tetragonal LaRu2Zn2C in P4/mmm, N-on-C substitution, substituted fraction x = 1/4 by SOGGA => N(E) within ~0.4 eV of E_F 0.479 states/eV per atom
(1 1 0)-oriented tetragonal Mg3IrAu2 surface in P4/mmm, 8.8 Å slab by DFT (r2SCAN) (remark: doubtful) => N(E) within ~0.2 eV of E_F 0.400 states/eV per atom
HfSnPtSe6 in R3 by optB88-vdW => electron effective mass 1.16 m_e
(1 0 0)-oriented monoclinic Ca2Pd2In3 surface in C2/m, 9.5 Å slab by hybrid DFT (HSE06) (remark: doubtful: it includes the strain energy of another functional's geometry) => surface energy 0.82 J/m²